Calculated properties

* Hf₂CrIn (P4/mmm), (110) surface plane, 11.5 Å film: HSE06 density of states within about 0.2 eV of the Fermi energy 0.405 states/eV per atom, spin polarisation in the vicinity of the Fermi level -12.07 %, largest local magnetic moment (spin contribution) 3.382 μ_B
* ZrTi₃N₄ (I4/mmm), (100) surface plane, 8.6 Å film: EV93 density of states within about 0.2 eV of the Fermi energy 0.527 states/eV per atom
* NaRuBi₂O₆ (P2₁/c), (001) surface plane, 8.0 Å film: PBEsol (remark: not the ground state) density of states within about 0.2 eV of the Fermi energy 0.345 states/eV per atom, spin polarisation in the vicinity of the Fermi level 0.36 %, largest local magnetic moment (spin contribution) 1.377 μ_B
* Ca3PdGa3Ge2 (P-62m): MS-PBEl density of states within about 0.2 eV of the Fermi energy 0.298 states/eV per atom
* PtAgBi2 (P-3m1), (10-10) surface, 11.5 Å film: HSE06 density of states within about 0.2 eV of the Fermi energy 0.336 states/eV per atom
* ScRh₄Ga₃ (R3̄m), (101̄0) surface plane, 6.2 Å film: HSE06 density of states within about 0.2 eV of the Fermi energy 0.376 states/eV per atom
* Y3CuAl5 (P-62m), (10-10) surface, 12.0 Å film: HSE06 (remark: doubtful) density of states within about 0.2 eV of the Fermi energy 0.337 states/eV per atom
* CmAs, (001)-oriented slab, about 12 Å thick: r²SCAN density of states within about 0.2 eV of the Fermi energy 0.089 states/eV per atom, spin polarisation in the vicinity of the Fermi level 82.36 %, largest local magnetic moment (spin contribution) 6.588 μ_B
* KCuFCl₂ (I4/mcm), (100) surface plane, 10.5 Å film: LDA density of states within about 0.2 eV of the Fermi energy 0.224 states/eV per atom
* La₃Si₂C₂ (I4/mmm), (100) surface plane, 9.5 Å film: PBEsol density of states within about 0.2 eV of the Fermi energy 0.790 states/eV per atom
* ScPdIn₂ (C2/m), (110) surface plane, 4.5 Å film: r²SCAN+D3(BJ) (remark: doubtful) density of states within about 0.2 eV of the Fermi energy 0.660 states/eV per atom
* YB (Cmcm), (100) surface, 8.8 Å film: HISS density of states within about 0.2 eV of the Fermi energy 0.490 states/eV per atom
* Mo₂RhNi (Pmmm), (110) surface plane, 11.0 Å film: vdW-DF-cx density of states within about 0.2 eV of the Fermi energy 1.059 states/eV per atom
* Ba₃Ga₂ (C2/c), (110) surface plane, 12.3 Å film: r²SCAN+SOC density of states within about 0.2 eV of the Fermi energy 0.800 states/eV per atom
* Co3Al2Si (P4/mmm): r²SCAN density of states within about 0.2 eV of the Fermi energy 0.309 states/eV per atom, spin polarisation in the vicinity of the Fermi level 58.81 %, largest local magnetic moment (spin contribution) 0.687 μ_B
* CaTiIr2Ge (I-4m2): PBEsol density of states within about 0.2 eV of the Fermi energy 0.672 states/eV per atom, Voigt–Reuss–Hill shear modulus 34.25 GPa, VRH-averaged elastic modulus E 95.16 GPa, stiffness matrix element C11 159.0 GPa, stiffness matrix element C12 122.2 GPa, stiffness matrix element C13 129.0 GPa
* La3Zn2Sn2 (Immm): PBEsol density of states within about 0.2 eV of the Fermi energy 0.903 states/eV per atom, Voigt–Reuss–Hill shear modulus 27.63 GPa, VRH-averaged elastic modulus E 71.66 GPa, ν_VRH 0.297, longitudinal wave velocity of the polycrystalline aggregate 3.752 km/s, transverse wave speed c_T in a polycrystalline solid 2.017 km/s
* Sc₃Zn₂Ga (P4/mmm), (110) surface plane, 7.0 Å film: vdW-DF3-opt1 density of states within about 0.2 eV of the Fermi energy 1.005 states/eV per atom
* Zr₃C₂ (R3̄m), (112̄0) surface plane, 8.3 Å film: HSE06 density of states within about 0.2 eV of the Fermi energy 0.456 states/eV per atom
* Rh₂Ga₂Ge (P3̄m1), (101̄0) surface plane, 10.7 Å film: r²SCAN+D3(BJ)-ATM density of states within about 0.2 eV of the Fermi energy 0.489 states/eV per atom
* Sc₄InAl (P6̄m2), (112̄0) surface plane, 9.8 Å film: PBEsol density of states within about 0.2 eV of the Fermi energy 1.283 states/eV per atom
* IrNi₃ (P4/mmm): rev-vdW-DF2+SOC density of states within about 0.2 eV of the Fermi energy 1.719 states/eV per atom, largest local magnetic moment (spin contribution) 0.528 μ_B, magnitude of the largest atomic orbital magnetic moment 0.046 μ_B
* MgZrZn2 (Fm-3m), (110) surface, 16.1 Å film: HSEsol density of states within about 0.2 eV of the Fermi energy 0.322 states/eV per atom
* Mg₅Bi, (101̄0)-oriented slab, about 8 Å thick ({11-20} on the underlying hexagonal axes): r²SCAN density of states within about 0.2 eV of the Fermi energy 0.405 states/eV per atom